DFT results

compound; symmetry; theory; result
C1 N2 Tl2; P-1, No. 2; r2SCAN+rVV10; "C11 60.7 GPa; C12 20.8 GPa; C13 14.3 GPa; C22 22.2 GPa; C23 6.5 GPa; C33 42.6 GPa"
Mo1 O12 P4; P-1, No. 2; r2SCAN+U; "C24 -16.8 GPa; C25 9.1 GPa; C26 -2.4 GPa; C34 -6.7 GPa; C35 1.2 GPa; C36 0.2 GPa"
Sc3RhC4; Immm; r2SCAN meta-GGA; "C44 139 GPa; C55 115 GPa; C66 129 GPa"
C1 Mo1 Si2 V1 Y2; Cm, No. 8; r2SCAN meta-GGA; C46 6.8 GPa
La4 Se8 Sr1 Y3; R-3m, No. 166; r2SCAN+rVV10; "C11 123 GPa; C12 36.8 GPa; C13 64.8 GPa; C33 99.5 GPa; C44 63.0 GPa; C14 -29.0 GPa"
Al1 Ga2 Ni3; P-3m1, No. 164; r2SCAN meta-GGA; "C11 298 GPa; C12 132 GPa; C13 103 GPa; C33 327 GPa; C44 52.8 GPa; C14 41.9 GPa"
HoSeF; Pnma; r2SCAN meta-GGA; "C44 37.5 GPa; C55 40.2 GPa; C66 21.1 GPa"
Co1 Ir2 Sc4 Zn1; R-3m, No. 166; r2SCAN meta-GGA; "C11 212 GPa; C12 94.2 GPa; C13 84.0 GPa; C33 227 GPa; C44 55.1 GPa; C14 -11.3 GPa"
Ni2 Pt1 Si1; I4/mcm, No. 140; r2SCAN meta-GGA; "C11 368 GPa; C12 153 GPa; C13 166 GPa; C33 375 GPa; C44 97.4 GPa; C66 58.8 GPa"
Au4 Ga1 Sb1; P-1, No. 2; r2SCAN meta-GGA; "C24 -24.0 GPa; C25 5.3 GPa; C26 11.8 GPa; C34 -20.3 GPa; C35 20.4 GPa; C36 8.4 GPa"
C4 F9 K1 O3 S1; P-1, No. 2; r2SCAN+rVV10; "C45 0.3 GPa; C46 0.5 GPa; C56 0.0 GPa"
Mg1 Pd1 Y1 Zn1; F-43m, No. 216; r2SCAN meta-GGA; "C11 109 GPa; C12 65.4 GPa; C44 27.5 GPa"
Al1 B2 Ta5; I4/mcm, No. 140; r2SCAN meta-GGA; "C11 446 GPa; C12 118 GPa; C13 135 GPa; C33 395 GPa; C44 167 GPa; C66 147 GPa"
P1 S2 Sc1 Se2; P-1, No. 2; r2SCAN+rVV10; "C24 -1.5 GPa; C25 0.5 GPa; C26 -4.8 GPa; C34 2.9 GPa; C35 -0.4 GPa; C36 0.5 GPa"
AgC12N2H8Cl; C2, No. 5; r2SCAN+rVV10; C46 -2.6 GPa
C4 Ca1 Cr4; I4/m, No. 87; r2SCAN meta-GGA; C16 -8.1 GPa